First-principles data

ferroelectric orthorhombic HfO₂, Kᵢ, lowest-energy state along the hop path by r2SCAN (remark: a rival form or path lies close; not checked against measurements) → algebraically smallest eigenvalue of Pij, the elastic dipole tensor, in the +1 charge state with EF at the valence-band edge (positive if the crystal expands) 16.1 eV, intermediate principal double-force moment of the defect (elastic dipole, positive = expansive), charge +1, Fermi level at the top of the valence band 26.3 eV, maximum eigenvalue of the elastic dipole tensor Pij for q = +1 and EF = E_VBM (positive = expansive) 34.5 eV